First-principles data

Calculations on a surface O atom (bonded to Si, and to Hf of the adsorbate; 0.3 Å below the adsorbate-free surface's top heavy atom) beside the adsorbed product of the step O-Hf(NEtMe)3* + Me2NNH2 → O-Hf(NEtMe)2(NHNMe2)* + HNEtMe (earlier: Hf(NEtMe)4 binds at O-H and loses NEtMe as HNEtMe) on hydroxylated α-cristobalite SiO2(101) (single silanols, 4.9 OH/nm²) (coverage = 0.61/nm2) with r2SCAN ΔSCF on r2SCAN+rVV10 geometries (remark: its lab check passed, but had no case like this; the product may have lower forms) yield an O 1s core ionization energy (relative to the vacuum level of the surface with no adsorbate, calibrated using one experimental peak) of 536.17 eV, an O 1s binding energy shift relative to the substrate peak of -1.80 eV, an O 1s BE shift from the substrate line (initial-state part only) of -1.11 eV and a relaxation contribution to the O 1s chemical shift with respect to the substrate peak of -0.69 eV.